| crystal | space group | case | theory | remark | result |
|---|---|---|---|---|---|
| alpha-gallium sesquioxide | No. 167 | Mg-for-Ga substitution (MgGa), charge -1 | DFT-r2SCAN | - | on-site force constant of Mg (softest direction) 11.3 eV/Å²; on-site force constant of Mg (intermediate direction) 13.9 eV/Å²; on-site force constant of Mg (stiffest direction) 13.9 eV/Å² |
| rutile tin(IV) oxide | No. 136 | Mg-for-Sn substitution (MgSn), charge -2 | DFT-HSE06 | - | on-site force constant of Mg (softest direction) 7.8 eV/Å²; on-site force constant of Mg (intermediate direction) 8.9 eV/Å²; on-site force constant of Mg (stiffest direction) 12.8 eV/Å² |
| aluminium arsenide (AlAs) | - | Mg at an interstitial site (Mg_i), charge +2 | DFT-PBEsol | - | on-site force constant of Mg (in any direction) 7.6 eV/Å² |
| 4H-carborundum | - | Mg at an interstitial site (Mg_i), 4H polytype, charge +2 | DFT-PBEsol | from a small supercell, whose images affect the defect strongly | on-site force constant of Mg (softest direction) 17.1 eV/Å²; on-site force constant of Mg (intermediate direction) 25.0 eV/Å²; on-site force constant of Mg (stiffest direction) 25.0 eV/Å² |
| zinc-blende ZnSe | F-43m | Mg on Zn's site, neutral | DFT-r2SCAN | - | on-site force constant of Mg (in any direction) 6.9 eV/Å² |
| cubic diamond (carbon) | - | substitutional Mg atom (MgC), charge -2 | DFT-HSE06 | from a small supercell, whose images affect the defect strongly | on-site force constant of Mg (in any direction) 33.9 eV/Å² |
| aluminium antimonide (AlSb) | - | Mg-for-Al substitution (MgAl), charge -1 | DFT-r2SCAN | - | on-site force constant of Mg (in any direction) 5.9 eV/Å² |
| zinc-blende GaAs | F-43m | interstitial Mg, charge +2 | DFT-HSE06 | - | on-site force constant of Mg (in any direction) 7.2 eV/Å² |
| gallium(III) antimonide (GaSb) | - | Mg-for-Ga substitution (MgGa), charge -1 | DFT-HSE06 | - | on-site force constant of Mg (in any direction) 6.4 eV/Å² |
| zinc-blende GeSi | - | Mg-for-Ge substitution (MgGe), ordered model, charge -2 | DFT-PBEsol | - | on-site force constant of Mg (in any direction) 8.4 eV/Å² |
| monoclinic hafnium(IV) oxide | No. 14 | Mg-for-Hf substitution (MgHf), charge -2 | DFT-r2SCAN | - | on-site force constant of Mg (softest direction) 6.7 eV/Å²; on-site force constant of Mg (intermediate direction) 8.1 eV/Å²; on-site force constant of Mg (stiffest direction) 9.5 eV/Å² |
| elemental silicon (Si) | - | substitutional Mg atom (MgSi), charge -2 | DFT-HSE06 | - | on-site force constant of Mg (in any direction) 8.6 eV/Å² |
| gallium monophosphide (GaP) | - | Mg-for-Ga substitution (MgGa), charge -1 | DFT-PBEsol | - | on-site force constant of Mg (in any direction) 8.1 eV/Å² |